First-principles data

the reaction CH3CH2I* → CH3CHI* + H* on Mo(110) precovered with 10.7 O per nm², 1.12 nm² cell by rev-vdW-DF2 (remark: the layer has a lower arrangement that the search missed; the layer rearranges into a higher form than its reference, and a lower one may exist; further bonds break past the saddle) => carbon-hydrogen distance in the activated complex (bond being broken) 1.53 Å, magnitude of the TS imaginary frequency with the slab atoms held fixed 886 cm-1, total net Bader charge of the adsorbed species in the TS geometry -0.16 e, ZPE(TS) − ZPE(reactant state) -0.17 eV
CH3CHO(ads) → CH3CO(ads) + H(ads) on the Pt(111) surface by rev-vdW-DF2 => carbon-hydrogen distance in the activated complex (bond being broken) 1.21 Å, magnitude of the TS imaginary frequency with the slab atoms held fixed 62 cm-1, total net Bader charge of the adsorbed species in the TS geometry -0.17 e, ZPE(TS) − ZPE(reactant state) -0.09 eV